Computed values

[DFT (r2SCAN)] Hf-Ti-Ni compound Hf2TiNi2 in Immm: electric field gradient (EFG) V_zz at hafnium nuclei = -3.56 ×10²¹ V/m², quadrupole asymmetry parameter for hafnium = 0.83, absolute value of eQV_zz/h at the hafnium nucleus = 290 MHz, highest Hf NQR frequency = 57.5 MHz, electric field gradient (EFG) V_zz at titanium nuclei = 2.06 ×10²¹ V/m², quadrupole asymmetry parameter for titanium = 0.29